Task: estimate the r2SCAN meta-GGA result for orthorhombic YBaO₃ in Imma.
Answer: calculated E_gap 0.0 eV

Q: What does LDA (VWN) give for orthorhombic InYN₂ in Cmmm?
A: The calculated E_gap is 0.8 eV.

Task: estimate the PBE+D3(BJ) result for trigonal magnesium sulphide (MgS) in P3m1.
Answer: calculated E_gap 3.4 eV

Q: What does HSEsol give for orthorhombic Cs₄HFBr₂ in Cmmm?
A: The calculated E_gap is 4.0 eV.